| Crystal | Space group | Case | Functional | Remark | Mean electron effective mass [m_e] |
|---|---|---|---|---|---|
| Li6PN | P-3m1 | 2 + 2 superlattice | AK13 | - | 0.41 |
| ordered Cs₀.₅Li₀.₅CuBr₂ | I222 | - | PBEsol+D3(BJ) | - | 0.51 |
| BCu₂GaSe₄ | I4̄ | - | HSE | - | 0.15 |
| In₃ScSe₆ | R3 | - | GGA-PBEsol | doubtful: two programs disagree under PBEsol | 0.08 |
| ordered NaBeP₀.₅As₀.₅ | P6̄m2 | - | rSCAN | - | 0.54 |
| MgPb₂S₃SeSn | Pm | - | HSE | - | 0.22 |
| RbNaI2O6 | Pm | - | r2SCAN+rVV10 | - | 0.48 |
| BrI₄In₄Tl | Immm | - | HSE | doubtful | 0.29 |
| TlCdInI5Br | P1 | - | r²SCAN | - | 0.79 |
| ordered Ba₂Al₀.₅Ga₁.₅O₅ | Fmm2 | - | TASK | - | 0.30 |
| LiSr2AgSb2 | P-6m2 | - | r2SCAN+D4 | - | 0.31 |
| AsB₅N₄ | I4̄ | - | TASK | doubtful | 0.34 |
| PbHg4Te5 | Imm2 | - | r2SCAN+rVV10 | doubtful | 0.50 |
| InAsO3 | R3m | - | GGA-PBEsol | - | 0.45 |
| α-Li₂O | - | uniaxially strained by +4.5% along [111], zero transverse strain | GGA-PBEsol | - | 0.52 |
| N₆Zn | C2 | - | GGA-PBEsol | doubtful | 1.42 |
| F₆PbTi | Fm3̄m | - | MVS | doubtful | 5.92 |
| AgBrI₂K₂ | Immm | - | PBEsol+D3(BJ) | - | 0.31 |
| As₄Mg₃Mo | Pmn2₁ | - | mBJ | - | 1.01 |
| ordered Mg₀.₂₅Cd₀.₅Zn₀.₂₅S | Pm | - | AM05+U+SOC | - | 0.18 |
| Ba₂BiNbO₆ | C2/m | - | DFT-LDA | doubtful | 0.51 |
| Cd₂MgSSe₂ | Cmc2₁ | - | r²SCAN | - | 0.17 |
| ordered Al₀.₁₂₅In₀.₇₅Ga₀.₁₂₅N | P3m1 | - | r²SCAN | - | 0.06 |
| Ge₅S₄Se₂Sn | P3̄m1 | - | HISS | doubtful: the gap is so narrow that the bands may be inverted | 0.11 |
| Al₂CdO₄ | P4̄2m | - | GGA-PBEsol | - | 0.34 |
| Mg4Nb2O9 | P63/m | - | GGA-PBEsol | - | 1.03 |
| Br₃In₂Na | Immm | - | r²SCAN | - | 0.44 |
| Ca₃Nb₂O₈ | C2/m | - | N12 | - | 0.76 |
| CdK₂O₄Zr | I4̄ | - | GGA-PBEsol | - | 0.57 |
| In₂LuN₆Sc₃ | P3m1 | - | SOGGA | - | 0.31 |
| IrMgScSn | F4̄3m | - | TASK | - | 1.66 |
| OPoSr₂ | P4/nmm | - | WC | - | 0.32 |